Calculated properties

Sn<sub>5</sub>S<sub>2</sub>Te<sub>3</sub> (space group Cm) by SevenNet-0 (machine-learned potential) (remark: without LO-TO splitting) → ω<sub>max</sub>(Γ) 197 cm⁻¹
pyrite-type ruthenium dioxide by MACE-MPA-0 (machine-learned potential) (remark: without LO-TO splitting) → ω<sub>max</sub>(Γ) 529 cm⁻¹ [measured: RuO2 (rutile, P42/mnm): highest zone-centre phonon 716 cm⁻¹ (single crystal, B2g, highest of Raman-active modes only, Raman scattering)]
VTaNb (space group I4mm) by DFT-PBEsol (remark: without LO-TO splitting) → ω<sub>max</sub>(Γ) 212 cm⁻¹
BaSrIn4S4Se4 (space group C222), at 4 GPa by DFT-HSE06 (remark: without LO-TO splitting) → ω<sub>max</sub>(Γ) 368 cm⁻¹